First-principles data

Q: What does transition-state theory on optB88-vdW//r²SCAN+rVV10 give for the reaction [C2H5O]* + RuCp2 → C5H5* + [C2H5O]Ru(C5H5) (RuCp2 = bis(cyclopentadienyl)ruthenium) at a full inhibitor layer of ethanol (bound by EtOH → C2H5O* + ½ H2; 5.7 per nm²), less one molecule per cell, on clean Ru(0001) (1.57 nm² surface unit cell, gas-phase pressure of 10 Pa) (remark: not checked against measurements; a lower path may exist; an inhibitor lifts off the surface, over an unknown barrier; from a constrained structure, not a true saddle; the separated products may be too high; with estimated vibrations)?
A: The log10 of the net rate per site in s⁻¹ at 150 °C, ignoring competing reactions is -14.7 and the log10 of the net rate per site in s⁻¹ at 250 °C, ignoring competing reactions is -12.0.

Q: What does transition-state theory on r²SCAN+rVV10 give for the reaction [C6H5O]* + Ru(EtCp)2 → EtCp* + [C6H5O]Ru(EtCp) (Ru(EtCp)2 = bis(ethylcyclopentadienyl)ruthenium) at a full inhibitor layer of phenol (bound by phenol + OH* → C6H5O* + H2O; 4.1 per nm²), less one molecule per cell, on amorphous SiO2 surface bearing 4.1 OH groups per nm² (1.45 nm² surface unit cell, gas-phase pressure of 10 Pa) (remark: not checked against measurements; from a constrained structure, not a true saddle; one patch of a glass that a learned potential made; the final products' energy is unknown; the slab has a lower form; with estimated vibrations)?
A: The log10 of the net rate per site in s⁻¹ at 150 °C, ignoring competing reactions is -48.9, the log10 of the net rate per site in s⁻¹ at 250 °C, ignoring competing reactions is -40.2 and the log10 of the net rate per site in s⁻¹ at 350 °C, ignoring competing reactions is -34.2.

Task: estimate the transition-state theory on optB88-vdW//r²SCAN+rVV10 result for the reaction O-H* + Si2H6 → O-SiH2(SiH3)* + H2 on amorphous HfO2 surface bearing 6.7 OH groups per nm² (1.19 nm² surface unit cell, gas-phase pressure of 10 Pa) (remark: r2SCAN+rVV10 missed its lab check on sticking probabilities; one patch of a glass that a learned potential made).
Answer: log10 of the net rate per site in s⁻¹ at 150 °C, ignoring competing reactions -1.7, log10 of the net rate per site in s⁻¹ at 250 °C, ignoring competing reactions -1.4, log10 of the net rate per site in s⁻¹ at 350 °C, ignoring competing reactions -1.2 and log10 of the net rate per site in s⁻¹ at 450 °C, ignoring competing reactions -1.1

Task: estimate the transition-state theory on rev-vdW-DF2//r²SCAN+rVV10 result for the reaction [C4H7O2]* + HfCp(NMe2)3 → NMe2* + [C4H7O2]Hf(C5H5)(NMe2)2* (HfCp(NMe2)3 = (cyclopentadienyl)tris(dimethylamido)hafnium) at a full inhibitor layer of butanoic acid (bound by nPrCOOH → C4H7O2* + ½ H2; 6.1 per nm²) on bare Cu(111) (1.48 nm² cell, gas at 10 Pa) (remark: not checked against measurements; a surface atom is drawn up, over an unknown barrier; from a constrained structure, not a true saddle; the final products' energy is unknown; with estimated vibrations).
Answer: log10 of the net rate per site in s⁻¹ at 150 °C, ignoring competing reactions -67.6, log10 of the net rate per site in s⁻¹ at 250 °C, ignoring competing reactions -55.2 and log10 of the net rate per site in s⁻¹ at 350 °C, ignoring competing reactions -46.7

Q: What does transition-state theory on optB88-vdW//r²SCAN+rVV10 give for the reaction [CHO2]* + Mo(CO)6 → [CHO2]Mo(CO)5* + CO at a full inhibitor layer of HCOOH (bound by HCOOH → CHO2* + ½ H2; 5.6 per nm²), less one molecule per cell, on pristine (100) surface of TiN (1.78 nm² surface unit cell, gas-phase pressure of 10 Pa) (remark: not checked against measurements; from a constrained structure, not a true saddle; its electronic state is in doubt; with estimated vibrations)?
A: The log10 of the net rate per site in s⁻¹ at 150 °C, ignoring competing reactions is -9.5, the log10 of the net rate per site in s⁻¹ at 250 °C, ignoring competing reactions is -8.1 and the log10 of the net rate per site in s⁻¹ at 350 °C, ignoring competing reactions is -7.1.

Q: What does transition-state theory on r²SCAN+rVV10 give for the reaction HfCp(NMe2)3 → C11H22HfN3* + H* (by C-H scission; HfCp(NMe2)3 = (cyclopentadienyl)tris(dimethylamido)hafnium) at a full inhibitor layer of butanethiol (bound by BuSH → C4H9S* + ½ H2; 6.1 per nm²), less one molecule per cell, on clean W(110) (1.48 nm² surface unit cell, gas-phase pressure of 10 Pa) (remark: not checked against measurements; from a constrained structure, not a true saddle; the final products' energy is unknown; the reference layer relaxed to a lower form; with estimated vibrations)?
A: The log10 of the net rate per site in s⁻¹ at 150 °C, ignoring competing reactions is -58.2, the log10 of the net rate per site in s⁻¹ at 250 °C, ignoring competing reactions is -48.4 and the log10 of the net rate per site in s⁻¹ at 350 °C, ignoring competing reactions is -41.8.

Q: What does transition-state theory on rev-vdW-DF2//r²SCAN+rVV10 give for the reaction [C6H6N]* + HfCl4 → Cl* + [C6H6N]HfCl3* at a full inhibitor layer of aniline (bound by aniline → C6H6N* + ½ H2; 3.9 per nm²) on Mo(110) + (2×1)-O(3-fold hollow) at θ = 1/2 (1.82 nm² surface unit cell, gas-phase pressure of 10 Pa) (remark: not checked against measurements; from a constrained structure, not a true saddle; the top may be a constrained point on the way into the layer; with estimated vibrations)?
A: The log10 of the net rate per site in s⁻¹ at 150 °C, ignoring competing reactions is -13.2, the log10 of the net rate per site in s⁻¹ at 250 °C, ignoring competing reactions is -10.7 and the log10 of the net rate per site in s⁻¹ at 350 °C, ignoring competing reactions is -9.7.

Q: What does transition-state theory on rev-vdW-DF2//r²SCAN+rVV10 give for the reaction [C4H9O3P]H* + Ru(EtCp)2 → [C4H9O3P]Ru(EtCp)* + EtCpH (Ru(EtCp)2 = bis(ethylcyclopentadienyl)ruthenium) at a full inhibitor layer of butylphosphonic acid (bound by BuPO3H2 + OH* → PC4H10O3* + H2O; 3.8 per nm²), less one molecule per cell, on disordered RuO2 layer on Ru(0001), with 3.8 OH per nm² (a model of ruthenium's native oxide) (1.57 nm² cell, gas at 10 Pa) (remark: not checked against measurements; from a constrained structure, not a true saddle; its electronic state is in doubt; one patch of a glass that a learned potential made; the reference layer relaxed to a lower form; with estimated vibrations)?
A: The log10 of the net rate per site in s⁻¹ at 150 °C, ignoring competing reactions is -18.8, the log10 of the net rate per site in s⁻¹ at 250 °C, ignoring competing reactions is -15.4 and the log10 of the net rate per site in s⁻¹ at 350 °C, ignoring competing reactions is -13.0.